Calculated properties

[HSE06] LaPdNiSb2 [P4/nmm], (100) surface, 6.8 Å film (remark: doubtful: it includes the strain energy of another functional's geometry): surface energy per unit area = 0.9 J/m2
[MS1] K2HgSnSe4 [I-42m], (0 0 1)-oriented surface, 10.4 Å thick film (remark: doubtful: it includes the strain energy of another functional's geometry): surface energy per unit area = 0.6 J/m2
[HSE06] Mn4Co3Ni [I4/mmm], (1 0 0)-oriented surface, 4.0 Å thick film (remark: doubtful: it includes the strain energy of another functional's geometry): surface energy per unit area = 1.5 J/m2
[PET-OMat-S (machine-learned potential)] Mn2Zn5 [C2/c], (1 1 0)-oriented surface, 8.6 Å thick film (remark: not the ground state): surface energy per unit area = 1.1 J/m2
[HSE03] Ca2PtAu [P4/mmm], (1 1 0)-oriented surface, 5.0 Å thick film (remark: doubtful: it includes the strain energy of another functional's geometry): surface energy per unit area = 0.7 J/m2
[PBEsol] CaAg4Zn2 [I4/mmm], (1 0 0)-oriented surface, 10.4 Å thick film: surface energy per unit area = 1.1 J/m2
[LAK] Li2S [P63/mmc], (11-20)-oriented surface, 9.7 Å thick film (remark: doubtful: it includes the strain energy of another functional's geometry): surface energy per unit area = 0.5 J/m2
[HSE06] YZr3C2S2 [P3m1], (11-20)-oriented surface, 5.2 Å thick film (remark: doubtful: it includes the strain energy of another functional's geometry): surface energy per unit area = 2.1 J/m2
[PBEsol] Zr2PtGe [P21/m], (0 1 0)-oriented surface, 7.8 Å thick film: surface energy per unit area = 1.9 J/m2
[PBEsol] RuB [P63/mmc], (10-10)-oriented surface, 9.8 Å thick film: surface energy per unit area = 2.4 J/m2
[SCAN+rVV10] PoSe3 [Im-3m], (0 0 1)-oriented surface, 11.7 Å thick film (remark: doubtful: it includes the strain energy of another functional's geometry): surface energy per unit area = 0.3 J/m2
[PBEsol] SrPtZn [P63/mmc], (11-20)-oriented surface, 8.7 Å thick film: surface energy per unit area = 1.0 J/m2
[PET-MAD-S 1.6 (machine-learned potential)] MgHf2C [R3m], (11-20)-oriented surface, 9.8 Å thick film: surface energy per unit area = 2.1 J/m2
[PBEsol] Y5Ir4In [P4/mmm], (1 1 0)-oriented surface, 7.1 Å thick film: surface energy per unit area = 1.3 J/m2
[MACE-MPA-0 (machine-learned potential)] RhZn2Al6 [P-62m], (10-10)-oriented surface, 6.1 Å thick film: surface energy per unit area = 0.9 J/m2
[mBEEF] VHfTaC3 [I4mm], (1 0 0)-oriented surface, 9.4 Å thick film (remark: doubtful: it includes the strain energy of another functional's geometry): surface energy per unit area = 3.0 J/m2
[MS-B86bl] CaMg2Cu2 [C2/m], (0 1 0)-oriented surface, 8.1 Å thick film (remark: doubtful: it includes the strain energy of another functional's geometry): surface energy per unit area = 0.9 J/m2
[PBEsol] Fr2PdH6 [Fm-3m], (110) surface, 12.8 Å film: surface energy per unit area = 0.2 J/m2
[r²SCAN+D4] LiCaGaN2 [P21/c], (0 1 0)-oriented surface, 13.8 Å thick film: surface energy per unit area = 1.6 J/m2
[HSE06] La2PtCuGe4 [Amm2], (0 1 0)-oriented surface, 4.3 Å thick film (remark: doubtful: it includes the strain energy of another functional's geometry): surface energy per unit area = 1.1 J/m2
[N12] PdCuSn2 [P-3m1], (11-20)-oriented surface, 4.1 Å thick film (remark: doubtful: it includes the strain energy of another functional's geometry): surface energy per unit area = 0.9 J/m2
[r²SCAN+SOC] BaAuAl2Ge [I4mm], (100) surface, 8.9 Å film: surface energy per unit area = 0.9 J/m2
[HSE06] CaAg2ZnF8 [C2/m], (0 1 0)-oriented surface, 10.3 Å thick film (remark: doubtful: it includes the strain energy of another functional's geometry): surface energy per unit area = 0.2 J/m2
[MACE-MPA-0 (machine-learned potential)] SrCuCo2F8 [Cmmm], (0 1 0)-oriented surface, 10.8 Å thick film: surface energy per unit area = 0.3 J/m2
[MACE-MPA-0 (machine-learned potential)] NiAgAl2 [P4/mmm], (1 1 0)-oriented surface, 6.1 Å thick film: surface energy per unit area = 1.1 J/m2
[mBEEF] MoPtNi2 [I4/mmm], (1 0 0)-oriented surface, 9.3 Å thick film (remark: doubtful: it includes the strain energy of another functional's geometry): surface energy per unit area = 2.5 J/m2
[PBEsol] wurtzite CdTe [P63mc], (10-10)-oriented surface, 15.8 Å thick film: surface energy per unit area = 0.2 J/m2
[BLYP] KNaMoO2F4 [P4/nmm], (1 0 0)-oriented surface, 9.0 Å thick film (remark: doubtful: it includes the strain energy of another functional's geometry): surface energy per unit area = 0.2 J/m2
[r2SCAN] Rh5AgIn4 [P4/mmm], (1 0 1)-oriented surface, 12.5 Å thick film: surface energy per unit area = 1.9 J/m2
[vdW-DF3-opt2] Sc2InS [R3m], (11-20)-oriented surface, 7.0 Å thick film: surface energy per unit area = 1.3 J/m2
[optPBE-vdW] Gd2CuO4 [I4/mmm], (1 0 0)-oriented surface, 7.7 Å thick film (remark: doubtful: it includes the strain energy of another functional's geometry): surface energy per unit area = 1.3 J/m2
[PBEsol] Ti2Co2Pd [P4/mbm], (1 0 0)-oriented surface, 13.5 Å thick film: surface energy per unit area = 2.4 J/m2